Simulation summary

r2SCAN+rVV10 run on H-covered Si(001)-2×1, reaction Si(SiH3)4(g) + H* → Si(SiH3)3* + SiH4(g) (exchange with a surface group; the two bonds swap partners) at a surface Ge atom next to Si, 2.36 nm² cell (remark: not checked against measurements) finished: reactant adsorption energy (negative if bound) = -0.50 eV, energy of reaction between isolated reactants and isolated products = -0.65 eV
r2SCAN+rVV10 run on Ir_4 cluster on the clean m-WO3(001) surface, lowest in energy among the heaped or upright isomers finished: min. d(Ir–Ir), intracluster = 2.36 Å, shortest interatomic distance to O in the surface = 1.87 Å, Σq_Bader over the cluster atoms = 1.17 e, net Hirshfeld spin moment of the cluster = 1.1 Bohr magnetons, adhesion energy from a single-point free-cluster reference at the supported geometry (positive if bound) = 7.11 eV
r2SCAN+rVV10//rev-vdW-DF2 run on SiCl3CH3 adsorbed on Si/Ti-terminated Ti5Si3(0001) (remark: the same calculation in rev-vdW-DF2 missed its lab check on binding energies; run without spin, with rev-vdW-DF2's change with spin added; the program warned about an electronic state) finished: harmonic Gibbs free energy of adsorption at 10 Pa and 200 °C = 0.19 eV, harmonic Gibbs free energy of adsorption at 10 Pa and 300 °C = 0.44 eV, harmonic Gibbs free energy of adsorption at 10 Pa and 400 °C = 0.69 eV
ωB97M-V/SMD//B3LYP-D4 with no outer waters and a literature proton hydration energy run on the aqueous equilibrium [Co(C2H7O7P2)(H2O)4]²⁺ ⇌ [Co(C2H6O7P2)(H2O)4]⁺ + H⁺, ligand, in any protonation state: 1-hydroxyethane-1,1-diphosphonate (remark: this method missed its lab check; the method's mean absolute error on like measurements is 4.1 log units) finished: acidity constant pK_a at 25 °C = -9.4, standard Gibbs energy of reaction (ΔrG°) at 25 °C = -53.4 kJ mol⁻¹
DFT-r2SCAN run on hydrogen interstitial defect in amorphous In-Ga-Zn oxide of metal composition In:Ga:Zn = 1:4:1, number of atoms: 174, sample index: 6 (remark: a learned potential made the glass; the activation energy is too high, to judge by measurements) finished: macroscopic migration barrier, highest saddle on the easiest long-range path minus deepest-site energy, q = +1 = 1.33 eV
HSE06 on r2SCAN geometries run on amorphous In-Ga oxide (In:Ga = 1:5), In atom (bonded to 4 O; to 5 O without the defect; 3.70 Å from the defect) at an O vacancy with two H 4.0 and 5.8 Å away (charge +2; as one H on metal and a hydroxyl; the missing O was bonded to 3 Ga; the metals nearest to the vacant site are Ga at 2.1 Å, Ga at 2.2 Å, Ga at 2.6 Å, Ga at 2.8 Å and Ga at 3.0 Å) (remark: such values missed their lab check, which had only other elements; a learned potential made the glass; includes a lasting rearrangement of the glass) finished: ¹¹⁵In quadrupole coupling C_Q (eQV_zz/h) = 204 MHz
optB86b-vdW on r2SCAN geometries run on Nb2N [P-31m], Cd substituting for Nb, Δμi ≤ 0 and vacancy E_f ≥ 0 as the only bounds on the rich limits, no limits from other compounds (remark: not checked against measurements) finished: dissolution energy of Cd from bulk Cd (Nb-rich) = 3.13 eV, dissolution energy of Cd from bulk Cd (N-rich) = 1.55 eV
DFT-r2SCAN run on InGaZnO4 (R3m) with P on 11.1% of the Ga sites (1.4×10²¹ cm⁻³), crystal with Ga and Zn in separate layers, periodic array of neutral dopants, at the undoped r2SCAN lattice, site symmetry m, no spin-orbit coupling (remark: not checked against measurements; another form is close in energy, and other methods may prefer it) finished: electron Fermi energy referenced to the conduction band edge = 1.867 eV
PBEsol ΔSCF on r2SCAN+rVV10 geometries run on (0001)-oriented β-Si3N4 with surface concentrations of 6.0 × 10¹⁴ OH/cm² and 6.0 × 10¹⁴ NH/cm², N atom (in C11H24HfN3; bonded to 2 C and Hf; N-C 1.45 Å, N-Hf 2.03 Å) of reacted HfCp(NMe2)3 (turned into C11H24HfN3 (with H from the slab, on O)), surface coverage 0.67 nm⁻² (remark: its lab check passed, but had no case like this; the surface is metastable, as it has a lower form; other products may be lower) finished: BE(N 1s) relative to E_vac of the surface prior to adsorption (single-line experimental calibration) = 403.09 eV, N 1s CLS relative to the substrate component = 0.17 eV
PBEsol at r2SCAN's lattice run on 4H-SiC [P63mc], Mg on Si's site next to interstitial F, 4H polytype, charge -1, C1 but nearly Cs symmetry, local vibrational mode: the highest of 6 found about its light atoms, mainly a stretch of C-F (remark: the structure changed as it relaxed; further local modes may be missing) finished: ω_harm = 996 cm^-1
rev-vdW-DF2 run on AlH2 adsorbed on Al-terminated NiAl(100) finished: minimum Al-Al bond length between adsorbate and surface = 2.70 Å, nearest surface Al distance from adsorbate H = 1.69 Å, largest Al-H bond length inside the adsorbate = 1.80 Å
RPBE-D3//r2SCAN+rVV10 run on TaCl5 on the bare (111) surface of bixbyite In2O3, adsorbed as the whole molecule, 0.56 per square nanometre (remark: not checked against measurements; partly dissociated, with a bond stretched by over 18%; at best metastable, as a reacted form is lower in r2SCAN+rVV10) finished: E_slab+ads − E_slab − E_ads,free = -2.43 eV